HSE06 (relaxed in HSE06) + transition-state theory with r2SCAN prefactors run on an O vacancy in amorphous InGaZnO4, 168-atom sample no. 8 (remark: a learned potential made the glass; not checked against measurements; corrected for the glass's own relaxation; a lower path may be missing) finished: log10 D (cm²/s) at 100 °C, EF at the CBM, with trapping in charge state 0 = -20.5, log10 D (cm²/s) at 200 °C, EF at the CBM, with trapping in charge state 0 = -16.6, log10 D (cm²/s) at 300 °C, EF at the CBM, with trapping in charge state 0 = -14.0, log10 D (cm²/s) at 400 °C, EF at the CBM, with trapping in charge state 0 = -12.1